DFT results

crystal	symmetry	method	remark	heat of formation [eV per atom]
tetragonal intermetallic TiAlV₂Pd₁₂	I4/mmm, No. 139	r²SCAN	doubtful: it includes the strain energy of another functional's geometry	-0.46
orthorhombic copper indium tin selenide CuInSnSe₄	Imma, No. 74	PET-OMat-S (machine-learned potential)	-	-0.37
HfMnIrRh	F-43m	PBEsol	-	-0.58
rhombohedral niobium titanium zirconium nitride Nb₂TiZr₂N₅	R3m, No. 160	PBEsol	-	-1.65
Ba2Mg4PdPt	Pm	HSE06	doubtful: it includes the strain energy of another functional's geometry	-0.56
WMoS2Te2	R3m	MACE-MPA-0 (machine-learned potential)	doubtful: it includes the strain energy of another functional's geometry	-0.43
tetragonal intermetallic MnFe₄Co₂Pt	I4/mmm, No. 139	MACE-MPA-0 (machine-learned potential)	-	0.03
tetragonal yttrium nickel phosphide YNi₂P₂	P4/nmm, No. 129	HSE06	doubtful: it includes the strain energy of another functional's geometry	-1.08